First-principles data

Crystal	Case	Method	Total net spin on magnesium atoms [electrons]	Total net spin on nitrogen atoms [electrons]	Total net spin on sodium atoms [electrons]	Total net spin on oxygen atoms [electrons]
rock-salt MgO	substitutional Na impurity at the Mg site paired with a substitutional N impurity at the O site (NaMg–NO), charge 0, spin 1, approx. C2v	DD-PBE0 on HSE06 geometries	0.05	1.63	0.02	0.29